First-principles data

Compound & Space group & System & Functional & Remark & Result \\
\hline
Bi2Sb2SeSTe4 & - & sheet & RPBE+D3 & doubtful & ionization potential 5.67 eV \\
monoclinic Zr₃NbMoWN₆ & Cm & - & MACE-MPA-0 (machine-learned potential) & - & bulk modulus 275 GPa \\
Al2Ti & Fm-3m & (111) surface, 7.1 Å film & DFT (PBEsol) & doubtful: the cells may differ in a second way, such as a distortion that only some of them made, so their differences needn't come from the stated change & surface energy 0.89 J/m² \\
orthorhombic PtPdSi₂ & Pmn2₁ & - & DFT (PBEsol) & - & volume 14.7 Å³ per atom \\
monoclinic ordered Zr₀.₂₅Ti₀.₇₅O₂ & Cm & - & DFT (PBEsol) & - & lattice constant a 10.57 Å; lattice constant b 3.838 Å; lattice constant c 7.649 Å \\
NaCdSb & Pnma & (010) surface, 11.8 Å film & DFT (PBEsol) & - & theoretical band gap 0.24 eV \\
NiAl3 & P21/m & (010) surface, 7.2 Å film & DFT (PBEsol) & - & work function 4.28 eV \\
trigonal Rh₃Si₂ (0001) surface & P3̄m1 & slab thickness = 5.0 Å & revPBE & doubtful: it includes the strain energy of another functional's geometry & surface energy 1.58 J/m² \\
tetragonal GeSi₂N₄ & I4̄2d & neutral V_{Si}, 28 atoms/cell & DFT (PBE) & - & mean outward shift of the defect site's first shell of neighbours 0.109 Å; largest shift of a host atom 0.159 Å \\
triclinic ordered Ga₀.₃₇₅Al₀.₆₂₅Sb₀.₈₇₅As₀.₁₂₅ & P1 & - & PET-OMat-S+D3(BJ) (machine-learned potential) & - & shear modulus (Hill average) 29.68 GPa; Young's modulus (Hill average) 75.32 GPa; highest zone-centre vibration of the computed cell 339.4 cm⁻¹; energy of mixing from Ga3Al5Sb8 and Ga3Al5As8 in the Cm structure 12.25 meV/atom; Poisson's ratio (Hill average) 0.269; Vickers hardness (empirical estimate) 4.481 GPa \\
monoclinic ordered PbS₀.₂₅Se₀.₅Te₀.₂₅ & Cm & 2D slab, 1-layer-thick film & HSE06@PBE & - & theoretical band gap 1.56 eV \\
tetragonal ordered Sc₀.₅In₀.₂₅Al₀.₂₅N & I4̄m2 & Cd_{Sc} (site 1 of 2), 1 in every 8 substituted & LAK & doubtful & net spin moment of the cell 0.477 μB; largest spin moment on one atom 0.077 μB \\
AlBN2 & P3m1 & - & DFT (PBEsol) & - & lattice constant a 2.853 Å; lattice constant c 4.675 Å; density 3.316 g/cm³; mean distance to the nearest neighbour 1.641 Å; shortest distance between two atoms 1.516 Å \\
InTl2GaSe4 & P2/m & (110) surface, 13.6 Å film & DFT (PBEsol) & - & surface energy 0.15 J/m² \\
orthorhombic ordered Sn₀.₅Si₀.₂₅Ge₀.₂₅O₂ & Immm & - & DFT-LDA & - & energy of formation -2.19 eV per atom \\
tetragonal LaIrSi₃ & I4mm & Ge_{Si} (5-fold site), 1 in every 15 substituted & DFT (r2SCAN) & - & lattice constant a 4.296 Å; lattice constant c 9.897 Å; mean distance from the doped site to its 5 nearest neighbours 2.638 Å; change in volume per atom 0.671 % \\